DFT-PBE predicts that AlCoNiTa (No. 99) (cell parameters taken from TaRuNiAl) has a net moment of 0.18 μB/atom.

DFT (LDA) gives Ag3Rh (No. 187) (cell parameters taken from Ru3Rh) (remark: doubtful) a net moment of 0.05 μB/atom.

DFT-PBE predicts that AgCuTiW (No. 99) (remark: doubtful) has a net moment of 0.08 μB/atom.

DFT-PBEsol gives CoNi3Al4 (Im-3m) a net moment of 0.07 μB/atom.